At the hybrid DFT (HSE06) level, Al2 Mg3 Se6 in R3 shows a calculated smallest direct gap of 3.182 eV, a Hill shear modulus of 17.26 GPa, a Young's modulus E in the Hill approximation of 44.53 GPa, a C11 of 55.52 GPa, a C12 of 22.88 GPa and a C13 of 22.71 GPa.
According to DFT-PBEsol, C4 Hf1 P1 V4 in I4/mmm has a cell volume per atom of 11 Å³ per atom.
According to DFT-PBEsol, Mg2 Mn1 S6 Y2 in C2/m has a conduction-band effective mass of 0.50 m0.
According to PET-OMat-S (machine-learned potential), Pt1 Rh6 in C2/m has a formation energy from the elements of 0.0 eV atom⁻¹.